compound, space group, case, functional, remark, result
1T-SiTe2, -, -, r²SCAN, doubtful, mean density of states in a window of roughly ±0.2 eV centred on EF 0.398 states/eV per atom; mean Fermi speed 5.351 10⁵ m/s
zeta′-Au5Sn, -, -, PBEsol+D3(BJ), -, mean density of states in a window of roughly ±0.2 eV centred on EF 0.280 states/eV per atom
La3Zn2Si, Cmmm, -, BEEF-vdW, -, mean density of states in a window of roughly ±0.2 eV centred on EF 0.912 states/eV per atom
W, P6/mmm, -, HSE, -, mean density of states in a window of roughly ±0.2 eV centred on EF 1.099 states/eV per atom; mean Fermi speed 4.006 10⁵ m/s
Ir2CuAl4, R-3m, +2.25% shear strain between [1-100] and [11-20], vdW-DF-C09, -, mean density of states in a window of roughly ±0.2 eV centred on EF 0.263 states/eV per atom; ΔE vs. the undeformed cell 1.836 meV/atom; shearing stress 1.764 GPa
NbMo5PtIr, Pmm2, -, MN15-L, -, mean density of states in a window of roughly ±0.2 eV centred on EF 1.141 states/eV per atom
GeSi3, R-3, "+1% biaxial strain in the (0001) plane, other dimensions held", r²SCAN, "doubtful: the average over energy may be far from the value at the Fermi level itself, and can even change the other way", mean density of states in a window of roughly ±0.2 eV centred on EF 0.062 states/eV per atom
Ta4Nb4MnFe, Cmmm, +2.4% axial strain in the [010] direction, r²SCAN, -, mean density of states in a window of roughly ±0.2 eV centred on EF 0.683 states/eV per atom; applied uniaxial stress (σ > 0 for tension) 5.138 GPa